Calculated properties

hybrid DFT (HSE06) gives CoMg2Sn (space group P6_3/mmc, #194) (+2% uniaxial strain along [11-20]) a lowest optical phonon at the zone centre (negative if imaginary) of 82.69 cm⁻¹.